Calculated properties

Compound & Symmetry & Theory & Result \\
\hline
Na$_3$Cr$_2$NpSe$_6$ & C2/m & r2SCAN & mean Bader effective charge Q$_B$ of Na 0.85 e; mean Bader effective charge Q$_B$ of Cr 1.27 e; mean Bader effective charge Q$_B$ of Np 1.80 e; mean Bader effective charge Q$_B$ of Se -1.15 e \\
KSr$_2$PuO$_6$ & P2$_1$/c & r2SCAN & electron effective mass m* 34.00 m₀ \\